Q: What does r2SCAN meta-GGA give for a (101)-oriented surface of SrNiSn₃ in I4mm, No. 107 (top layer a half-occupied layer of Sr, then Sn and Ni)?
A: The electron work function is 2.94 eV.